Crystal, Space group, System, Functional, Remark, Result
Mo, Im-3m, "cleavage through a sheet of S on Mo sites in the (100) plane, 2.52 S per nm² or 1 per 4 primitive cells of the plane, neutral cell, cut between atomic planes 1.58 Å apart", r2SCAN meta-GGA, r2SCAN probably overstates the clean faces' magnetism, unrelaxed separation energy at an opening displacement of 2.2 Å 5.396 J/m²; decohesion energy for complete rigid separation 6.359 J/m²
silicon nitride wet-etch step in which aqueous HF with H₃PO₄ breaks the Si-N bond of the model cluster Si(NH₂)F₂-NHSiH₃, -, "microsolvated by 3 additional H2O, c(preassociated etchant) = 1 mol/L, associative path", ωB97M-V/SMD//B3LYP-D4, "this method missed its lab check; the change with temperature is unreliable; probably overstates the barrier, as another protonated group would leave first; ωB97M-V's Si-N barriers are far below those from measured etch rates", maximum Gibbs energy rise from the reactants or any minimum to a later transition state at 80 °C 86.2 kJ mol⁻¹; log10 of the Eyring rate constant per bond (s⁻¹) at 80 °C and 1 M preassociated etchant 0.1; maximum Gibbs energy rise from the reactants or any minimum to a later transition state at 160 °C 86.0 kJ mol⁻¹; log10 of the Eyring rate constant per bond (s⁻¹) at 160 °C and 1 M preassociated etchant 2.6
bare β-Ga2O3(010), -, "O atom (in ClMoO2; bonded to Mo, and to Ga of the surface) of reacted MoO2Cl2 (split into ClMoO2 (on Ga and O) and Cl (on Ga)), coverage 0.73 per nm²", PBEsol ΔSCF on r2SCAN+rVV10 geometries, "not checked against measurements; the surface is metastable, as it has a lower form; other products may be lower", O 1s XPS chemical shift referenced to the O atom bonded to Mo in the free MoO₂Cl₂ molecule -1.41 eV
solid Fe2(C4H8Se2)(CO)6 (C4H8Se2 has SMILES CC(C[Se-])C[Se-]), -, "molecular crystal, orthorhombic, sp. gr. Pnma, 4 f.u. per unit cell", PBE0-D4//rev-vdW-DF2, the same calculation in rev-vdW-DF2 missed its lab check on differences between like compounds, magnitude of the static lattice energy (vibrations neglected) 103.8 kJ mol⁻¹; enthalpy change on sublimation at 298 K 99.3 kJ mol⁻¹; ΔE_disp (D4 part of the static sublimation energy) 114.7 kJ mol⁻¹